At the WC level, CSi5N8 (F-43m) (remark: doubtful) shows a directionally averaged hole effective mass (harmonic mean) of 0.716 m_e.

At the GGA-PBEsol level, SiO2 (Cmcm) (remark: doubtful) shows a directionally averaged hole effective mass (harmonic mean) of 1.935 m_e.

At the r²SCAN level, HfGeSi4N8 (R3m) (-3% biaxial strain in the (10-10) plane) shows a directionally averaged hole effective mass (harmonic mean) of 0.728 m_e.

According to GGA-PBE, TiSi2O6 (C2) has a directionally averaged hole effective mass (harmonic mean) of 2.785 m_e.

At the r²SCAN level, Cd3Zn4O7 (#44) shows a directionally averaged hole effective mass (harmonic mean) of 0.289 m_e.

At the r²SCAN level, a sheet of GaSe shows a directionally averaged hole effective mass (harmonic mean) of 2.828 m_e.

According to BLYP, tetragonal strontium zirconium oxide (uniaxial strain ∥ [001]: +1.6%, transverse dimensions constant) (remark: doubtful) has a directionally averaged hole effective mass (harmonic mean) of 2.507 m_e.

According to PBE+D3(BJ), CdBiO2Cl (#11) (uniaxially strained by -1% along [001]) (remark: doubtful) has a directionally averaged hole effective mass (harmonic mean) of 2.295 m_e.

At the PBE+D3(BJ) level, SnMgO2 (#11) (-1.5% (001) biaxial strain, out-of-plane dimension fixed) (remark: doubtful) shows a directionally averaged hole effective mass (harmonic mean) of 1.316 m_e.

At the r²SCAN level, Al2TaNbO8 (Pnc2) (+0.75% biaxial strain in the (100) plane) shows a directionally averaged hole effective mass (harmonic mean) of 1.489 m_e, an E(ε) − E(0) of 1.413 meV atom⁻¹ and a mean in-plane normal stress in the tension-positive convention of 3.277 GPa.

According to r²SCAN, ordered SrHf0.5Ti0.5O3 (#38) (remark: doubtful) has a directionally averaged hole effective mass (harmonic mean) of 1.309 m_e.

According to GGA-PBE, ordered Si0.5Ge2.5N4 (#6) (+3% (001) biaxial strain, out-of-plane dimension fixed) (remark: doubtful) has a directionally averaged hole effective mass (harmonic mean) of 1.403 m_e and an E(ε) − E(0) of 27.98 meV atom⁻¹.

According to GGA-PBE, Y3AlO6 (#8) has a directionally averaged hole effective mass (harmonic mean) of 2.703 m_e.

According to PBE+D3(BJ), ordered W0.5Mo0.5S2 (#51) (at 3 GPa) has a directionally averaged hole effective mass (harmonic mean) of 0.597 m_e.

Experiment gives unstrained TiO2 (anatase, I41/amd) a hole mass of 0.8 m_e. According to GGA-PBEsol, rutile titania (#136) ([100]–[001] shear strain: +2.25%) has a directionally averaged hole effective mass (harmonic mean) of 2.991 m_e, an E(ε) − E(0) of 1.969 meV atom⁻¹ and a shear stress τ of 2.688 GPa.

According to optB88-vdW, PbCaZr2O6 (#123) (remark: doubtful) has a directionally averaged hole effective mass (harmonic mean) of 1.886 m_e.